Computed values

DFT (LDA) predicts that ordered HfSe$_{1.75}$Te$_{0.25}$ (P3m1) has a density of states within about 0.4 eV of the Fermi energy of 0.191 states/eV per atom.
r2SCAN+SOC gives Ga substituting for Si (Ga$_\text{Si}$) (site 1 of 4) in C$_{6}$Si$_{4}$TaTi (P3m1) (1 in 16) a density of states within about 0.4 eV of the Fermi energy of 0.160 states/eV per atom.
AM05 gives a neutral Zr-on-Hf antisite (Zr$_\text{Hf}$) (next to 9 Hf and 5 Pd) in ordered Hf$_{1.5}$Zr$_{0.5}$Pd (P4mm) (24-atom cell) a density of states within about 0.4 eV of the Fermi energy of 0.691 states/eV per atom.
r2SCAN+rVV10 predicts that Pd substituting for Mn (Pd$_\text{Mn}$) in Cu3Au-type MnPt$_{3}$ (1 in 8) has a density of states within about 0.4 eV of the Fermi energy of 0.788 states/eV per atom, a DOS spin polarization near E$_{F}$ of 6.60 %, a cell spin magnetic moment of 31.43 μB and a maximum site-projected spin moment of 4.143 μB.
DFT-r2SCAN gives Cr4NiGaS8 (I-4m2) a density of states within about 0.4 eV of the Fermi energy of 0.401 states/eV per atom, a DOS spin polarization near E$_{F}$ of -10.40 % and a maximum site-projected spin moment of 2.982 μB.
AM05 predicts that Mg substituting for Al (Mg$_\text{Al}$) in B20 AlPt (1 in 16) has a density of states within about 0.4 eV of the Fermi energy of 0.283 states/eV per atom.
DFT-HSE06 gives CaZnSn (F-43m) a density of states within about 0.4 eV of the Fermi energy of 0.082 states/eV per atom.
BEEF-vdW gives Sn$_{4}$Sr$_{3}$Zn$_{2}$ (C2/m) a density of states within about 0.4 eV of the Fermi energy of 0.272 states/eV per atom.
OFR2 predicts that A15 V3Ge (Pm-3n) has a density of states within about 0.4 eV of the Fermi energy of 1.239 states/eV per atom.
HSE12 predicts that Ga substituting for Si in Ti2SiGe3 (C222) (1 in 6) has a density of states within about 0.4 eV of the Fermi energy of 0.273 states/eV per atom.
DFT-r2SCAN predicts that WTa4Nb2 (Cm) has a density of states within about 0.4 eV of the Fermi energy of 1.125 states/eV per atom and a ΔE$_{mix}$ vs. C2/m WNb$_{6}$ and C2/m WTa$_{6}$ of -2.878 meV per atom.
DFT-r2SCAN gives a neutral missing Pd atom (V$_\text{Pd}$) in Pd$_{3}$Se$_{2}$Tl$_{2}$ (R-3m) (28-atom cell) a density of states within about 0.4 eV of the Fermi energy of 0.488 states/eV per atom.
DFT-HSE06 gives Fe$_{2}$Mn (P-3m1) (remark: doubtful) a density of states within about 0.4 eV of the Fermi energy of 0.332 states/eV per atom, a DOS spin polarization near E$_{F}$ of -28.02 % and a maximum site-projected spin moment of 3.964 μB.
DFT-HSE06 predicts that a neutral native Rh interstitial (Rh$_\text{i}$) in CoO$_{6}$RhSr (P312) (27-atom cell) has a density of states within about 0.4 eV of the Fermi energy of 0.099 states/eV per atom, a DOS spin polarization near E$_{F}$ of -14.38 %, a cell spin magnetic moment of 3 μB and a maximum site-projected spin moment of 0.421 μB.
DFT-HSE06 predicts that Sb$_{5}$Ti$_{11}$ (C2) has a density of states within about 0.4 eV of the Fermi energy of 0.635 states/eV per atom.
DFT-PBEsol predicts that UIrGa5 (P4/mmm) has a density of states within about 0.4 eV of the Fermi energy of 0.848 states/eV per atom.
r2SCAN-L predicts that O substituting for F (O$_\text{F}$) (2-fold site) in AgBF$_{5}$ (P4/n) (2.5% O) has a density of states within about 0.4 eV of the Fermi energy of 0.223 states/eV per atom.
rev-vdW-DF2 gives SrCu3Ge2 (P63/mmc) a density of states within about 0.4 eV of the Fermi energy of 0.383 states/eV per atom.
DFT (LDA) predicts that Al$_{4}$CdGa$_{2}$La (P4/mmm) has a density of states within about 0.4 eV of the Fermi energy of 0.380 states/eV per atom.
DFT-r2SCAN gives Sn substituting for Cu (Sn$_\text{Cu}$) (site 1 of 2) in AsCu$_{3}$S$_{4}$ (I-42m) (1 in 12) a density of states within about 0.4 eV of the Fermi energy of 0.380 states/eV per atom.
DFT-HSE06 predicts that a neutral Si-on-Ru antisite (Si$_\text{Ru}$) in RuSi$_{3}$Sr (I4mm) (25-atom cell) has a density of states within about 0.4 eV of the Fermi energy of 0.323 states/eV per atom.
DFT-HSE06 predicts that a neutral Pd vacancy (next to 2 Co, 6 Ni and 4 Pd) in Co2Pd3Ni3 (Cm) (24-atom cell) has a density of states within about 0.4 eV of the Fermi energy of 0.299 states/eV per atom, a DOS spin polarization near E$_{F}$ of -26.69 %, a cell spin magnetic moment of 23.88 μB and a maximum site-projected spin moment of 2.246 μB.
PBEsol+SOC gives Ce$_{2}$CuMg$_{4}$Pt (Pm) (remark: doubtful: the average over energy may be far from the value at the Fermi level itself, and can even change the other way) a density of states within about 0.4 eV of the Fermi energy of 2.319 states/eV per atom.
DFT (LDA) gives Sn$_{2}$Zn (Fm-3m) (remark: doubtful) a density of states within about 0.4 eV of the Fermi energy of 0.318 states/eV per atom.
DFT-HSE06 predicts that Al$_{2}$MgZn$_{2}$ (I4/mmm) has a density of states within about 0.4 eV of the Fermi energy of 0.264 states/eV per atom.
optB88-vdW predicts that Cd substituting for Al (Cd$_\text{Al}$) in MoSi2-type AlCr$_{2}$ (1 in 9) has a density of states within about 0.4 eV of the Fermi energy of 0.792 states/eV per atom.
DFT-r2SCAN gives a neutral missing La atom (V$_\text{La}$) in Ge$_{4}$Ir$_{3}$La$_{2}$Zn (C222) (30-atom cell) a density of states within about 0.4 eV of the Fermi energy of 0.497 states/eV per atom.
DFT-HSE06 predicts that a neutral native Ge interstitial (Ge$_\text{i}$) in ordered Sn$_{0.5}$Ge$_{1.5}$C (P3m1) (24-atom cell) has a density of states within about 0.4 eV of the Fermi energy of 0.106 states/eV per atom.
DFT-PBEsol predicts that Ir$_{2}$La$_{6}$RhRu (R3) has a density of states within about 0.4 eV of the Fermi energy of 0.567 states/eV per atom.
DFT-r2SCAN predicts that Ti substituting for Ta (Ti$_\text{Ta}$) in AuIr$_{2}$Ta$_{2}$ (P4/mbm) (8.33% Ti) has a density of states within about 0.4 eV of the Fermi energy of 0.549 states/eV per atom.
DFT-PBEsol gives a neutral W-on-Pt antisite (W$_\text{Pt}$) (next to 9 Pt and 3 W) in Pt$_{5}$W (R32) (24-atom cell) a density of states within about 0.4 eV of the Fermi energy of 0.889 states/eV per atom.
DFT-HSE06 predicts that Fe substituting for Ir (Fe$_\text{Ir}$) in IrNiTaZn (I-4m2) (1 in 8) has a density of states within about 0.4 eV of the Fermi energy of 0.221 states/eV per atom.